DFT results

According to r2SCAN, RuMgF₆ [No. 163] has a largest spin moment within a sphere of 1.18 μB, a mean spin splitting in the top 1 eV of filled states of 0.046 eV and a mean spin splitting in the bottom 1 eV of empty states of 0.024 eV. At the r2SCAN level, Al₂In₄Ba₃ [No. 12] shows a bulk modulus of 35 GPa.